Computed values

tetragonal Br$_2$Na$_4$O (No. 139) by GLLB-SC -> theoretical band gap 5.89 eV
monoclinic Se$_4$SnTi (No. 10), nanosheet, 1-layer slab by r²SCAN+rVV10 -> theoretical band gap 0.00 eV
monoclinic O$_2$PbSn (No. 11), nanosheet, 1-layer slab by HSE06@PBE -> theoretical band gap 3.40 eV
monoclinic HfPtS$_4$ (No. 12), nanosheet, 2 ML by r²SCAN+D3(BJ) -> theoretical band gap 1.16 eV